Computed values

rhombohedral IrPd3Al4 [R3], silicon at the aluminum position (next to 6 Al, 2 Ir and 5 Pd), on 1 of 16 sublattice sites
functional: LDA
density of states within about 0.4 eV of the Fermi energy: 0.358 states/eV per atom